{"formula": "EtSH/Au(111) (clean surface)", "case": "0.86 intact molecules per nm²", "xc": "r2SCAN+rVV10", "remark": "this method missed its lab check; the real surface's reconstruction is left out", "adsorption energy (negative if bound) [eV]": -0.90}
{"formula": "4H-silicon carbide", "sg": "P63mc", "case": "defect pair of a S-for-C substitution and F in an interstitial position, 4H polytype, charge 0, spin 1/2, on the hexagonal site of C, about Cs symmetry, nucleus: C with 4 Si at 1.84 to 1.88 Å, 1.84 Å from the atom with the most spin", "xc": "DD-PBE0 on HSE06 geometries", "remark": "probably depends on the cell's size; a mean over unlike nuclei or directions", "isotropic ¹³C hyperfine coupling a [MHz]": 46.8, "axial ¹³C hyperfine coupling b (A∥ = a + 2b) [MHz]": 0.60, "net spin on the atom (in its Voronoi cell) [electrons]": 0.026}
{"formula": "amorphous gallium-zinc oxide (1:5 Ga:Zn)", "case": "Ga atom (bonded to 4 O; 3.79 Å from the defect) at an O vacancy holding two H (charge +2; as one H on metal and a hydroxyl; the missing O was bonded to 1 Ga and 3 Zn; nearest metals Ga at 1.7 Å, Zn at 2.1 Å, Zn at 2.1 Å, Zn at 2.3 Å and Zn at 3.4 Å)", "xc": "DFT-r2SCAN", "remark": "such values missed their lab check; a learned potential made the glass", "quadrupole coupling C_Q of ⁷¹Ga [MHz]": 16.4, "field-gradient asymmetry η": 0.62}
{"formula": "amorphous oxide with a metal composition of In:Ga:Zn = 3:2:1", "case": "O atom (bonded to 1 In and 2 Ga; 3.89 Å from the defect) at interstitial H (charge -1; as H on metal; nearest metals In at 1.9 Å, In at 1.9 Å, Zn at 2.3 Å, In at 2.7 Å and Ga at 3.3 Å)", "xc": "DFT-r2SCAN", "remark": "not checked against measurements; a learned potential made the glass; usually not the lowest form at this charge; without the cell's charged background, about 0.2 eV higher per unit of positive charge; with the core hole its sign may differ", "initial-state O 1s binding-energy shift (relative to its element's mean in the defect-free film) [eV]": 0.25, "initial-state O 1s binding-energy shift (relative to the same atom without the defect) [eV]": -0.15}
{"formula": "gas-phase ligand-exchange reaction IrCl(CO)3 + SiH(CH3)3 → IrH(CO)3 + SiCl(CH3)3", "xc": "ωB97M-V//ωB97X-D3(BJ)", "Eckart tunneling factor at the highest transition state (100 °C)": 1, "Eckart tunneling factor at the highest transition state (200 °C)": 1, "Eckart tunneling factor at the highest transition state (300 °C)": 1, "Eckart tunneling factor at the highest transition state (400 °C)": 1}
{"formula": "formation of Mo(PF3)3* and PF3* from Mo(PF3)4* on the Mo/N-terminated (001) facet of β-phase Mo2N", "xc": "harmonic transition-state theory on RPBE//rev-vdW-DF2", "log10 of the forward rate constant in s⁻¹ (200 °C)": 10.5, "log10 of the forward rate constant in s⁻¹ (300 °C)": 10.9, "log10 of the forward rate constant in s⁻¹ (400 °C)": 11.3, "log10 of the backward rate constant in s⁻¹ (300 °C, per site at unit coverages)": 7.5}
{"formula": "bilayer of GaSe-type GaInSe2 (Se-In-Ga-Se from the bottom) on ZrSe2 sliding from AbC AbbA to AbC BccB stacking", "case": "site letters run upward, cations lowercase and anions uppercase, layers constrained to equal in-plane lattice constants", "xc": "r2SCAN+rVV10", "remark": "not checked against measurements; the shear stress is rough", "peak interlayer shear stress (out of AbC AbbA stacking) [MPa]": 333}
{"formula": "SiCl3I* → SiCl3* + I* on Co/Si-terminated CoSi2(110)", "xc": "r2SCAN+rVV10//rev-vdW-DF2", "remark": "the same calculation in rev-vdW-DF2 missed its lab check", "activation barrier from the adsorbed reactant [eV]": 0.45, "energy of the transition state relative to the gas-phase reactant [eV]": -0.36}